Computed values

a-InGaZnO4 cooled at a rate of 3 × 10¹² K/s, In atom (with a share of the trapped electrons; neighbours O at 2.18, 2.19, 2.30, 2.30 and 2.32 Å; nearest metal Ga at 3.15 Å; 3.68 Å from the defect) at interstitial H (charge -1; as a hydroxyl; nearest metals Ga at 2.4 Å, In at 2.5 Å, In at 2.8 Å, In at 3.2 Å and Zn at 3.3 Å); r2SCAN meta-GGA (remark: not checked against measurements; a learned potential made the glass; it may ionize in a larger cell; metals trap two of the electrons, and in HSE06 such forms are almost never as stable as charge +1; includes a lasting rearrangement of the glass; without the cell's charged background, about 0.2 eV higher per unit of positive charge; with the core hole its sign may differ); initial-state In 1s binding-energy shift (relative to its element's mean in the defect-free film) -0.06 eV; initial-state In 1s binding-energy shift (relative to the same atom without the defect) 0.38 eV
amorphous In-Ga-Zn oxide (In:Ga:Zn = 10:1:1), In atom (bonded to 5 O; 3.73 Å from the defect) at an O vacancy holding one H (charge -1; as H on metal; the missing O was bonded to 4 In; nearest metals In at 1.7 Å, In at 1.9 Å, In at 2.2 Å, In at 3.1 Å and In at 3.7 Å); r2SCAN meta-GGA (remark: not checked against measurements; a learned potential made the glass; it may ionize in a larger cell; metals trap two of the electrons, and in HSE06 such forms are almost never as stable as charge +1; without the cell's charged background, about 0.2 eV higher per unit of positive charge; with the core hole its sign may differ); initial-state In 1s binding-energy shift (relative to its element's mean in the defect-free film) -0.08 eV; initial-state In 1s binding-energy shift (relative to the same atom without the defect) -0.01 eV
amorphous In-Ga-Zn oxide (In:Ga:Zn = 4:1:1), In atom (bonded to 6 O; 3.94 Å from the defect) at interstitial H (charge -1; as H on metal; nearest metals Zn at 1.6 Å, In at 1.8 Å, In at 3.0 Å, Ga at 3.2 Å and In at 3.2 Å); r2SCAN meta-GGA (remark: not checked against measurements; a learned potential made the glass; usually not the lowest form at this charge; without the cell's charged background, about 0.2 eV higher per unit of positive charge; with the core hole its sign may differ); initial-state In 1s binding-energy shift (relative to its element's mean in the defect-free film) -0.35 eV; initial-state In 1s binding-energy shift (relative to the same atom without the defect) -0.50 eV
amorphous ternary oxide containing indium and gallium in a mole ratio of 3 to 1, In atom (bonded to 5 O; 3.50 Å from the defect) at interstitial H (charge -1; as H on metal; nearest metals In at 1.7 Å, Ga at 2.3 Å, In at 3.0 Å, Ga at 3.2 Å and Ga at 3.2 Å); r2SCAN meta-GGA (remark: not checked against measurements; a learned potential made the glass; the structure isn't a minimum in HSE06; usually not the lowest form at this charge; includes a lasting rearrangement of the glass; without the cell's charged background, about 0.2 eV higher per unit of positive charge; with the core hole its sign may differ); initial-state In 1s binding-energy shift (relative to its element's mean in the defect-free film) 0.01 eV; initial-state In 1s binding-energy shift (relative to the same atom without the defect) 0.27 eV
amorphous indium gallium zinc oxide with an atomic ratio of In:Ga:Zn = 5:1:3, In atom (neighbours O at 2.11, 2.14, 2.19, 2.19, 2.23 and 2.35 Å; nearest metal Ga at 3.03 Å), defect-free, quenched sample 1; r2SCAN meta-GGA (remark: not checked against measurements; a learned potential made the glass); initial-state In 1s binding-energy shift (relative to its element's mean in the defect-free film) -0.07 eV
amorphous indium gallium zinc oxide with an atomic ratio of In:Ga:Zn = 3:1:1, In atom (bonded to 5 O; 2.97 Å from the defect) at interstitial H (charge -1; as a hydroxyl; nearest metals In at 2.7 Å, In at 2.8 Å, In at 2.9 Å, In at 3.0 Å and Zn at 3.1 Å); r2SCAN meta-GGA (remark: not checked against measurements; a learned potential made the glass; metals trap two of the electrons, and in HSE06 such forms are almost never as stable as charge +1; includes a lasting rearrangement of the glass; without the cell's charged background, about 0.2 eV higher per unit of positive charge; with the core hole its sign may differ); initial-state In 1s binding-energy shift (relative to its element's mean in the defect-free film) 0.17 eV; initial-state In 1s binding-energy shift (relative to the same atom without the defect) 0.39 eV
amorphous In-Ga-Zn oxide (In:Ga:Zn = 1:3:6), In atom (bonded to 5 O and 1 H; to 5 O without the defect; 2.44 Å from the defect) at interstitial H (charge -1; as H on metal; nearest metals Ga at 1.6 Å, In at 2.4 Å, Zn at 2.9 Å, Ga at 2.9 Å and Ga at 3.0 Å); r2SCAN meta-GGA (remark: not checked against measurements; a learned potential made the glass; usually not the lowest form at this charge; without the cell's charged background, about 0.2 eV higher per unit of positive charge; with the core hole its sign may differ); initial-state In 1s binding-energy shift (relative to its element's mean in the defect-free film) -0.06 eV; initial-state In 1s binding-energy shift (relative to the same atom without the defect) 0.16 eV
In2O3 in the amorphous state, In atom (with a share of the trapped electrons; neighbours O at 2.17, 2.25, 2.26 and 2.33 Å; nearest metal In at 3.12 Å; 1.92 Å from the defect) at an O vacancy (charge 0; the missing O was bonded to 3 In; nearest metals In at 1.9 Å, In at 2.4 Å, In at 3.1 Å, In at 3.7 Å and In at 3.8 Å); r2SCAN meta-GGA (remark: not checked against measurements; a learned potential made the glass; the structure isn't a minimum in HSE06; it may ionize in a larger cell; includes a lasting rearrangement of the glass; with the core hole its sign may differ); initial-state In 1s binding-energy shift (relative to its element's mean in the defect-free film) 0.69 eV; initial-state In 1s binding-energy shift (relative to the same atom without the defect) 0.30 eV